Computed values

RPA@r2SCAN run on potassium azide (P4/mmm) finished: E_f = 0.00 eV atom⁻¹ [experiment: KN3 (I4/mcm): formation enthalpy -0.33 kcal/mol]
DFT (PBEsol) run on Cd2HgMgS4 (Pmm2) finished: volume per atom = 24.3 Å3/atom
DFT-LDA run on rhombohedral dibismuth triselenide, -4.5% [0001] uniaxial strain finished: strain energy = 7.935 meV atom⁻¹, σ (uniaxial, tension positive) = -2.062 GPa
WC run on RbCrTeS (Cm) (remark: doubtful) finished: conduction-band effective mass = 0.38 m₀